DFT results

[RPBE//rev-vdW-DF2] the reaction CHNH* → CNH* + H* on Mo/Si-terminated tetragonal MoSi2(110) (remark: not checked against measurements): reaction energy relative to isolated adsorbed species, without coadsorbate interactions = 0.89 eV
[r2SCAN] polar orthorhombic (Pca21) Hf0.5Zr0.5O2 with Be on 3.12% of the cation sites and compensating vacancies on 1.56% of the O sites, (001) film at +2% biaxial strain, one quasi-random Zr16Hf15BeO63 cell (remark: not checked against measurements): a-axis lattice parameter = 5.366 Å, unit-cell parameter b = 5.150 Å, lattice parameter c = 5.041 Å
[HSE06 on r²SCAN geometries] amorphous In-Ga-Zn oxide (In:Ga:Zn = 3:1:2), O atom (bonded to 2 In and 1 Ga; 3.06 Å from the defect) at an O vacancy holding two H (charge +2; as one H on metal and a hydroxyl; the missing O was bonded to 2 In and 1 Ga; nearest metals In at 2.1 Å, In at 2.4 Å, Ga at 2.4 Å, Ga at 3.2 Å and Zn at 3.5 Å) (remark: such values missed their lab check; a learned potential made the glass): electric quadrupole coupling constant C_Q of the O-17 nucleus = 5.85 MHz
[r2SCAN] silicon (space group Fd-3m) substitutionally doped with antimony to 3.9×10²⁰ atoms/cm³ (0.781 atomic percent), periodically doped with neutral impurities, r2SCAN cell parameters from before doping, excluding SOC (remark: not checked against measurements): number of free electrons donated by each dopant atom = 1
[RPBE//rev-vdW-DF2] SiF-covered Si-terminated TiSi(210) surface (cell axes b < c < a), 0.97 nm² of surface per periodic cell (remark: not checked against measurements; at best metastable in rev-vdW-DF2): average formation energy ΔE_form per adsorbed species at 14.4 adsorbates/nm², with gaseous HF, SiH4 and H2 as references = -0.51 eV
[transition-state theory on HSE06-D3(BJ)//r²SCAN+rVV10] a-SiO2 slab with 4.1 surface OH per nm², reaction [C2H3O2]* + Ti(NMe2)4 → NMe2* + [C2H3O2]Ti(NMe2)3 (Ti(NMe2)4 = tetrakis(dimethylamido)titanium) at a full inhibitor layer of acetic acid (bound by AcOH + OH* → C2H3O2* + H2O; 3.4 per nm²), less one molecule per cell,, 1.45 nm² surface unit cell, gas-phase pressure of 10 Pa (remark: not checked against measurements; an unconfirmed saddle; one patch of a glass that a learned potential made; the slab has a lower form; with estimated vibrations): lg(k/s⁻¹) for the reaction starting from the adsorbed state, 250 °C = -0.1
[a collision-limit estimate on r²SCAN-D4//PBE0-D3(BJ)] the gas-phase reaction HfCl(OMe)3 → HfCl(OMe)2 + OMe (remark: not checked against measurements): log10 of the upper limit to the high-pressure-limit rate constant (s⁻¹) at 200 °C = -32.6, log10 of the upper limit to the high-pressure-limit rate constant (s⁻¹) at 300 °C = -23.5, log10 of the upper limit to the high-pressure-limit rate constant (s⁻¹) at 400 °C = -17.1
[r²SCAN+rVV10//rev-vdW-DF2] adsorbed C2H4 on Al/Sc-terminated Al3Sc(111) (remark: the same calculation in rev-vdW-DF2 missed its lab check): E_ads (negative if bound) = -1.14 eV, energy of formation from CH4(g) and H2(g) = 1.47 eV
[RPBE] Σ = 9 (11 11 -1)_1/(-1-11)_2 asymmetrical tilt boundary about [1-10] in f.c.c. copper (remark: the same calculation in r2SCAN missed its lab check): specific grain boundary energy = 0.709 J m⁻²
[RPBE ΔSCF on r²SCAN+rVV10 geometries] bare Co(0001), B atom (in B2H5; bonded to 3 H and B, and to 3 Co of the surface; one of 2 alike) of reacted B2H6 (split into B2H5 (on Co) and H (on Co)), coverage 1.19 per nm² (remark: its lab check passed, but had no case like this; other products may be lower): B 1s BE (vs. EF, one-point calibration to experiment) = 189.00 eV
[LAK ΔSCF on r²SCAN geometries] amorphous SiO2 between W(110) electrodes with 1.8 more O per nm², O atom (bonded to 1 Si at 1.67 Å and 1 W at 1.91 Å with an angle of 103°; 2.1 Å into the amorphous SiO2 from the electrode's outer plane) in a stack (remark: atoms' shifts narrowly missed their lab check; one small model of the interface; the stack has a lower, rebuilt form; the oxide's binding energies are probably too high): O 1s BE (vs. EF, calibrated to one measured line) = 530.06 eV
[r²SCAN + T-matrix and Boltzmann transport] wurtzite aluminium nitride, Ag(Al), q = -2, n_def = 1 × 10²⁰ cm⁻³, no scattering by free carriers (remark: this method missed its lab check on dopants that give free carriers; the defect's scattering is probably a little low): κ_lat perpendicular to c at 300 K = 118 W m-1 K-1, phonon thermal conductivity parallel to the c-axis at T = 300 K = 117 W m-1 K-1
[r2SCAN] amorphous Ga-Zn oxide (Ga:Zn = 1:1), O atom (bonded to 1 Ga and 3 Zn at 1.81 to 2.08 Å), defect-free, quenched sample 2 (remark: such values missed their lab check; a learned potential made the glass): electric quadrupole coupling constant C_Q of the O-17 nucleus = 3.08 MHz, EFG tensor asymmetry = 0.88
[r²SCAN+rVV10//rev-vdW-DF2] N(CH3)2 adlayer on the Al/Rh-terminated RhAl(110) surface, 1.01 nm² of surface per periodic cell (remark: not checked against measurements): average formation energy ΔE_form per adsorbed species at 1.0 adsorbates/nm², with gaseous CH4, NH3 and H2 as references = 1.49 eV, average formation energy ΔE_form per adsorbed species at 2.0 adsorbates/nm², with gaseous CH4, NH3 and H2 as references = 1.44 eV, average formation energy ΔE_form per adsorbed species at 3.0 adsorbates/nm², with gaseous CH4, NH3 and H2 as references = 1.48 eV, average formation energy ΔE_form per adsorbed species at 4.0 adsorbates/nm², with gaseous CH4, NH3 and H2 as references = 1.45 eV, average formation energy ΔE_form per adsorbed species at 4.9 adsorbates/nm², with gaseous CH4, NH3 and H2 as references = 1.86 eV, average formation energy ΔE_form per adsorbed species at 5.9 adsorbates/nm², with gaseous CH4, NH3 and H2 as references = 2.18 eV
[r²SCAN with semicore states] amorphous InGaZnO4 of low density (5.24 g/cm³), Ga atom (bonded to 5 O at 1.87 to 2.17 Å), defect-free, quenched sample 6 (remark: such values missed their lab check; a learned potential made the glass): ⁷¹Ga quadrupolar coupling constant C_Q = 6.2 MHz
[CCSD(T)//ωB97X-D3(BJ)] gas-phase ion-pair formation e⁻ + GaH2(OtBu) → GaH2⁻ + OtBu⁺ (rearranged) + e⁻ (remark: not checked against measurements): thermochemical onset at 0 K = 8.96 eV
[r²SCAN-D4/SMD//B3LYP-D4] aq. H2SO5 oxidation of Ge(SiH3)(OH)2-SiH3 (Ge-Si bond, SiGe cluster model), +3 explicit H2O, [preassociated etchant] = 1 M, stepwise oxidation (remark: this method missed its lab check; the change with temperature is unreliable; a lower path may exist; ωB97M-V's barriers for Ge and SiGe are far above those from measured etch rates): log10 of the Eyring rate constant per bond (s⁻¹) at 80 °C and 1 M preassociated etchant = 3.7, log10 of the Eyring rate constant per bond (s⁻¹) at 130 °C and 1 M preassociated etchant = 3.7
[transition-state theory on r²SCAN+rVV10] bare Mo(110), reaction TaCl5 → TaCl2* + Cl* + Cl* + Cl* (in which further bonds part too), 1.12 nm² cell, gas at 10 Pa (remark: this method missed its lab check on sticking probabilities; a higher saddle may lie on the way; an upper limit; no saddle was found): base-10 logarithm of the reactive sticking coefficient, 250 °C = 0.0
[a collision-limit estimate on ωB97M(2)//PBE0-D3(BJ)] gas-phase reaction Hf(NMe2)3(OtBu) → Hf(NMe2)2(OtBu) + NMe2 (remark: not checked against measurements): log10 of the upper limit to the high-pressure-limit rate constant (s⁻¹) at 200 °C = -23.6, log10 of the upper limit to the high-pressure-limit rate constant (s⁻¹) at 300 °C = -16.0, log10 of the upper limit to the high-pressure-limit rate constant (s⁻¹) at 400 °C = -10.7
[B2GP-PLYP-D3(BJ)//ωB97X-D3(BJ)] the gas-phase dissociative ionization e⁻ + Mo(CO)2(PH3) → Mo(CO)2⁺ + PH3 + 2 e⁻ (remark: not checked against measurements): thermochemical onset at 0 K = 9.31 eV
[r²SCAN on r²SCAN+rVV10 geometries] Zn2SiO4 glass, reaction Si-O + HF → Si-F + H-O of one molecule with one Si-O bond, for cleavage of an individual 1.64 Å Si–O bond chosen for a low-lying transition state, target Si bearing 4 O, departing O shared by 1 Si and 2 Zn at 108° and 125° to that bond (remark: barely checked against measurements; a learned potential made the glass; other bonds change too; probably about 0.2 eV too low, to judge by coupled cluster on molecules; the search is unsure in glasses with a metal; includes a lasting rearrangement of the glass; a higher saddle may lie on the way): transition state energy ETS (referenced to the free gas and pristine glass) = -0.19 eV
[ωB97M-V//ωB97X-D3(BJ)] H⁻ + P(CF3) dissociation channel of isolated PH(CF3)⁻ (remark: not checked against measurements): dissociation energy at 0 K = 4.65 eV
[r2SCAN] amorphous multicomponent oxide with In, Ga and Zn cations in a mole ratio of 5:1:6, O atom (bonded to 2 In and 1 Ga; to 1 In, 1 Ga and 1 Zn without the defect; 3.82 Å from the defect) at an O vacancy holding two H (charge 0; as two H on metals; the missing O was bonded to 2 In and 1 Ga; nearest metals Ga at 1.8 Å, In at 2.1 Å, Zn at 3.0 Å, In at 3.2 Å and Zn at 3.4 Å) (remark: such values missed their lab check; a learned potential made the glass; includes a lasting rearrangement of the glass): electric quadrupole coupling constant C_Q of the O-17 nucleus = 5.49 MHz, EFG tensor asymmetry = 0.01
[HSE06 on r²SCAN geometries] Ta-doped In2O3 (Ia-3, 9.5×10²⁰ cm⁻³, 3.12% of In sites substituted), neutral dopants periodically arranged on sites of symmetry 2 with 6-fold oxygen coordination, undoped lattice constants from r2SCAN, SOC omitted (remark: not checked against measurements; another form is close in energy, and other methods may prefer it): Fermi level position above the CBM (pristine host, same electron density, compensating jellium) = 1.783 eV